r2SCAN+rVV10 with HSE06 band edges run on TiO2(112) [I41/amd]/cubic SrTiO3(100) interface (remark: this method missed its lab check) finished: VBO (TiO2 relative to SrTiO3) = -0.31 eV, CBO (TiO2 relative to SrTiO3) = -0.05 eV; vs observed: the interface of SrTiO3 with TiO2 (anatase): valence band offset 0.2 eV (TiO2's edge is the higher)